Simulation summary

At the r²SCAN+rVV10 level, a gain peak (mostly the antisymmetric deformation of CH3 bonded to Si) in the infrared difference spectrum (after less before, reacting groups only, field normal to the surface, 20 cm-1 line width) of the step O-H* + SiMe3(OEt) → O-SiMe3* + EtOH on a-SiO<sub>2</sub> (4.1 OH/nm²) (1.5 nm² cell) (remark: not checked against measurements; one small patch, and a learned potential made the glass; the product may have lower forms) shows an infrared intensity gained (per cell, as that of one line of the same height) of 6.8 km/mol.